BN [F-43m] | LDA | energy relative to the P63/mmc structure -63.57 meV/atom